DFT results

SnBeCu2Te4 (I-4) was studied in r2SCANh, where its formation energy equals -0.29 eV/atom.
Within DFT (r2SCAN), AgPS (Pnma) is found to have a formation energy of -0.16 eV/atom.
Within DFT (r2SCAN), Ni12Sc2P7 (P-6) is found to have a formation energy of -0.79 eV/atom.
Within DFT (r2SCAN), ZrHf2InN2 (P6_3/mmc) is found to have a formation energy of -1.39 eV/atom.
V3ErBa2O11 (P2_1/c) was studied in r2SCAN+U, where its formation energy equals -3.05 eV/atom.
CeLiRbO3 (Cmcm) was studied in DFT (r2SCAN), where its formation energy equals -2.72 eV/atom.
GaMn2TiC2 (P6_3/mmc) was studied in DFT (r2SCAN), where its formation energy equals -0.44 eV/atom.
Mo4W2Ta3 (I4/mmm) was studied in r2SCAN+rVV10, where its formation energy equals -0.16 eV/atom.